zinc blende Si0.5Ge0.5 (F-43m), vanadium interstitial, ordered alloy, total magnetic moment 2 μB for q = +1 and 1 μB for q = 0, metastable configuration for q = +1 / HSE06 (remark: a lower electronic state was found; the spin is unsure; such values missed their lab check) / Franck–Condon relaxation energy in charge state +1 after a vertical transition from charge state 0 0.11 eV / Huang–Rhys factor in charge state +1, starting from the geometry of charge state 0 6.3 / effective phonon energy ħΩ in charge state +1, along the +1/0 configuration coordinate 17 meV / Franck–Condon relaxation energy in charge state 0 after a vertical transition from charge state +1 0.10 eV / Huang–Rhys factor in charge state 0, starting from the geometry of charge state +1 5.7 / effective phonon energy ħΩ in charge state 0, along the +1/0 configuration coordinate 18 meV
Si–N scission by HF2⁻(aq) in SiH2(NH2)-NHSiH3 (H-rich nitride/polysilazane cluster model), explicit solvation by 3 further H2O, 1 mol dm⁻³ etchant, by an associative mechanism / PBE0-D3(BJ)/SMD//B3LYP-D4 (remark: this method missed its lab check; no saddle was found, so a constrained structure stands in for it) / G_rel of the 4th TS (Si–N bond-breaking step, 25 °C, separated reactants as reference) 4.5 kJ mol⁻¹